Task: estimate the r2SCAN shifted to the HSE06 gap result for PaCuLiS3 (P21/m, #11).
Answer: refractive index extrapolated to infinite wavelength 3.39, high-frequency dielectric constant 11.5, refractive index n (λ = 589 nm) 2.99, long-wavelength birefringence 1.423, 589 nm birefringence 1.029 and photon energy at which the direct absorption coefficient reaches 1 μm⁻¹ 0.83 eV